r²SCAN+rVV10//rev-vdW-DF2 predicts that chain-C6(ad) → 2 CCC(ad) on molybdenum (321) (chain-C6: a chain of bare carbon atoms) (remark: not checked against measurements) has a reaction energy (each species adsorbed separately) of -0.47 eV.
r²SCAN+rVV10 gives the etch step (*Si)2SiF2 + F2(g) → (*Si)SiF3 + *SiF (F2 breaking the Si-Si back bond; once the site has reacted with 1 F2) on F-terminated Si(111) with one F per top-layer Si atom (1.15 nm² supercell) (remark: not checked against measurements; a ligand bridges two atoms, which the equation doesn't show; an adsorbed atom starts beneath the surface; other bonds change too) a reaction energy (from the separated reactants to the product) of -6.37 eV.
RPBE//rev-vdW-DF2 gives Ru(acac)3* decomposition to Ru(acac)2* and acac* over Ru(10-15) (acac: acetylacetonate) (remark: this method puts whole depositions too far uphill) a reaction energy (each species adsorbed separately) of -1.69 eV.
HSE06-D3(BJ)//r²SCAN+rVV10 gives the reaction [CHO2]* + HfCl4 → Cl* + [CHO2]HfCl3 at a full inhibitor layer of HCOOH (bound by HCOOH + OH* → CHO2* + H2O; 4.1 per nm²), less one molecule per cell, on amorphous SiO2 with 4.1 OH per nm² (1.45 nm² cell) (remark: not checked against measurements; one patch of a glass that a learned potential made; the slab has a lower form) a reaction energy (from the separated reactants to the adsorbed products) of -0.90 eV and a reaction energy (from the separated reactants to the separated products) of 0.20 eV.
r²SCAN+rVV10 gives the reaction RuO4 → RuO3* + O* at a full inhibitor layer of benzotriazole (bound by benzotriazole → C6H4N3* + ½ H2; 5.0 per nm²), less one molecule per cell, on bare (100) face of TiN (surface cell area 1.78 nm²) (remark: not checked against measurements) a reaction energy (from the separated reactants to the adsorbed products) of -4.75 eV.
RPBE//rev-vdW-DF2 predicts that the reaction H2* + Cl* → HCl* + H* on Rh(111) precovered with 4.0 Cl per nm² (1.01 nm² cell) (remark: not checked against measurements; an adsorbed state may be short-lived) has a reaction energy (each species adsorbed separately) of 0.52 eV.
RPBE//rev-vdW-DF2 gives Ti(C2H5)I3* → TiI3* + C2H5* on Al-terminated Al3Ti(110) (remark: this method puts whole depositions too far uphill) a reaction energy (each species adsorbed separately) of -0.23 eV.
rev-vdW-DF2//r²SCAN+rVV10 gives the etch step *NbBr + *Br → NbBr2(g) (the Nb is an adatom, and takes Br from the terrace) on Nb(110) bearing 3.3 terrace Br per nm² (1.23 nm² supercell) (remark: not checked against measurements; the open-shell product is less sure) a reaction energy (to the separated products) of 5.40 eV and a desorption energy of the gaseous product of 5.50 eV.